{"compound": "rhombohedral CHfNZr (11-20) surface", "space_group": "R3m", "system": "6.5 Å thick film", "method": "DFT (PBE)", "WF [eV]": 3.33}
{"compound": "tetragonal AsClFe2", "space_group": "P4mm", "system": "2D sheet, 3L", "method": "PBE+D3(BJ)", "remark": "doubtful", "WF [eV]": 5.18}
{"compound": "V-W compound VW2", "system": "(001) thin film, ≈13-Å-thick layer, film plane {110} in the underlying cubic frame, outermost W exchanged for Mo", "method": "DFT (LDA)", "WF [eV]": 4.82}
{"compound": "CaSi (calcium silicide)", "system": "(001) thin film, approximately 8 Å thick", "method": "DFT (PBE)", "WF [eV]": 3.45}
{"compound": "tetragonal IrPdGe (iridium palladium germanide)", "space_group": "P4/nmm", "system": "(1 0 0) slab, 3.9 Å thick film", "method": "DFT (r2SCAN)", "WF [eV]": 5.02}
{"compound": "monoclinic NbReSi4 (niobium rhenium silicide)", "space_group": "C2/m", "system": "(1 0 0) slab, 4.0 Å thick film", "method": "DFT (PBE)", "WF [eV]": 4.51}
{"compound": "anti-CdI2-type OTi2 (10-10) surface", "system": "12.9 Å thick film", "method": "PBEsol+U", "WF [eV]": 3.76}
{"compound": "trigonal Ta-Co-Cu compound TaCo2Cu (11-20) surface", "space_group": "P3m1", "system": "8.0 Å thick film", "method": "DFT (r2SCAN)", "remark": "doubtful", "WF [eV]": 4.35}
{"compound": "trigonal CoAgAs2 (cobalt silver arsenide)", "space_group": "P-3m1", "system": "(11-20) slab, 3.8 Å thick film", "method": "DFT (PBE)", "WF [eV]": 4.62}
{"compound": "hexagonal TiMoN2 (titanium molybdenum nitride)", "space_group": "P-6m2", "system": "(11-20) slab, 3.5 Å thick film", "method": "DFT (r2SCAN)", "WF [eV]": 3.66}
{"compound": "rocksalt CdO (0 0 1) surface", "system": "18.8 Å thick film", "method": "DFT (LDA)", "remark": "doubtful", "WF [eV]": 5.31}
{"compound": "O2Si", "system": "(100) thin film, around 10 angstroms thick, outermost oxygen swapped out for selenium", "method": "DFT (PBEsol)", "WF [eV]": 3.70}
{"compound": "cubic Li-Pd-In compound Li2PdIn (1 1 0) surface", "space_group": "F-43m", "system": "4.5 Å thick film", "method": "DFT (PBEsol)", "WF [eV]": 3.68}
{"compound": "orthorhombic CoFeSeTe", "space_group": "Pmm2", "system": "2D sheet, 2L", "method": "DFT (LDA)", "remark": "doubtful", "WF [eV]": 3.90}
{"compound": "cubic Au (0 0 1) surface", "space_group": "Fm-3m", "system": "8.2 Å thick film", "method": "DFT (PBEsol)", "WF [eV]": 5.19, "measured": "work function 5.47 eV (fcc, single crystal, (001) face)"}
{"compound": "rocksalt CZr (0 0 1) surface", "space_group": "Fm-3m", "system": "9.4 Å thick film", "method": "DFT (PBE)", "WF [eV]": 3.95, "measured": "CZr (Fm-3m): work function 3.8 eV"}